Calculated properties

compound, space group, method, result
ZrTaFe2, Fm-3m, r²SCAN + SOC, magnetic anisotropy constant 0.037 MJ/m³; magnetic anisotropy energy 0.0070 meV per magnetic atom
LuMnPO, Pmc21, r²SCAN + SOC, magnetic anisotropy constant 0.11 MJ/m³; magnetic anisotropy energy 0.049 meV per magnetic atom
Fe2IrZr3, #123, r²SCAN + SOC, magnetic anisotropy constant -0.38 MJ/m³; magnetic anisotropy energy -0.12 meV per magnetic atom; spin magnetisation 0.16 T
FeGa2PdRh4, #123, r²SCAN + SOC, magnetic anisotropy constant 0.41 MJ/m³; magnetic anisotropy energy 0.28 meV per magnetic atom; magnetic anisotropy field 1.7 T; magnetic hardness parameter 1.16; bound on the energy product 75 kJ/m³